DFT results

crystal; symmetry; method; hyperbolic bandwidth [eV]; mean imaginary part of the interband dielectric function from 800 to 2500 nm
Sc6Cu5; Immm; r2SCAN; 0.00; 40
HoZn3; Pnma; r2SCAN; 0.00; 39
TbRh3B2; P6/mmm; r2SCAN; 0.00; 32
CaIrZnGa; Amm2; r2SCAN; 0.00; 40
MgGa9Al2; P4/mmm; r2SCAN; 0.00; 118
InSnSb; R3m; r²SCAN+rVV10; 0.00; 66
BaPdBi3; Pmn21; r²SCAN+rVV10; 0.00; 32
Y6Sn2BiTe3; C2/m; r²SCAN+rVV10; 0.00; 6.7